Simulation summary

a single Ta adatom at an A step (with a square microfacet) of Os(0001) | RPBE (remark: the same calculation in r2SCAN+rVV10 missed its lab check on metal adatoms) | adsorption energy of the adatom attached to the step from the lower terrace, free-atom reference (negative = bound) -8.514 eV
a single Zr adatom at a close-packed step of Nb(110) | RPBE (remark: the same calculation in r2SCAN+rVV10 missed its lab check on metal adatoms; the slab's magnetism may be an artefact) | adsorption energy of the adatom attached to the step from the lower terrace, free-atom reference (negative = bound) -5.902 eV
a single In adatom at an A step (with a square microfacet) of Cu(111) | RPBE (remark: the same calculation in r2SCAN+rVV10 missed its lab check on metal adatoms) | adsorption energy of the adatom attached to the step from the lower terrace, free-atom reference (negative = bound) -2.554 eV
single Sb adatom at an A step (with a square microfacet) of Ir(111) | RPBE (remark: not checked against measurements) | adsorption energy of the adatom attached to the step from the lower terrace, free-atom reference (negative = bound) -4.879 eV
lone Ni adatom on stepped Ag(111) at the B step (triangular microfacet) | r²SCAN+rVV10 (remark: this method missed its lab check on metal adatoms) | adsorption energy of the adatom attached to the step from the lower terrace, free-atom reference (negative = bound) -3.314 eV